First-principles data

DFT-r2SCAN run on Sr2Mg4GaSn3 (P-4m2) finished: average Bader volume per Sr atom = 22.1 Å³, average Bader volume per Mg atom = 8.2 Å³, average Bader volume per Ga atom = 35.5 Å³, average Bader volume per Sn atom = 52.4 Å³
DFT-r2SCAN run on ZrFe3 (P63/mmc, no. 194) finished: Fermi-level DOS projected onto Zr 4d orbitals (per eV per Zr atom) = 0.46, Fermi-level DOS projected onto Fe 3d orbitals (per eV per Fe atom) = 0.36
r²SCAN+SOC run on Cs2SiTeS2 (C2/m) finished: E_g (r2SCAN+SOC) = 2.68 eV
r²SCAN+rVV10 run on Cs2CuCdBr5 (Cmc21, no. 36) finished: energy above hull (E_hull) = 46 meV atom⁻¹, cohesion energy = 2.93 eV/atom, calculated density = 4.50 g cm⁻³
r²SCAN+rVV10 run on C10H10Br4MnN2 (C2/c, no. 15) finished: number of 2p electrons per nitrogen atom in filled states = 2.9, occupied N 2p band centre relative to the VBM = -7.79 eV, number of 1s electrons per hydrogen atom in filled states = 0.6, occupied H 1s band centre relative to the VBM = -7.49 eV, number of 3d electrons per manganese atom in filled states = 5.3, occupied Mn 3d band centre relative to the VBM = -2.12 eV
DFT-r2SCAN run on LaPdBeN (P4/nmm, no. 129) finished: real part of the dielectric function at 633 nm = 3.5, ε″(633 nm) = 6.2
r²SCAN+SOC run on C2H5N4Cl (P21, no. 4) finished: spin splitting of the valence band = 10 meV, valence-band spin-splitting coefficient α = 0.11 eV Å, CB spin splitting = 0.00 meV
DFT-r2SCAN run on Y2ON (R-3m, no. 166) finished: d_NN(Y–N) = 2.39 Å, d_NN(Y–O) = 2.45 Å
DFT-r2SCAN run on Sc2ZrRh3 (P4/mmm, no. 123) finished: free-carrier plasma energy without interband screening = 4.89 eV, lowest bare plasma energy over all polarisations = 4.71 eV, ħω of the lowest plasmon = 11.09 eV, −ε′/ε″ (633 nm) = 0.27, total solar absorptance of an opaque surface = 43 %, visible transmittance T_vis at a film thickness of 10 nm = 42 %
DFT-r2SCAN run on SrRhPtGe2 (I-4m2) finished: reflectance dip wavelength = 460 nm, R at the reflectance dip = 40 %
r²SCAN+rVV10 run on W2MoS6 (P3m1, no. 156) finished: electron eff. mass (ab plane) = 0.48 m₀
r²SCAN+rVV10 run on Hg3USe2F6 (C2/m) finished: absolute value of the spin moment μ_S at the U site (SOC included) = 0.80 μ_B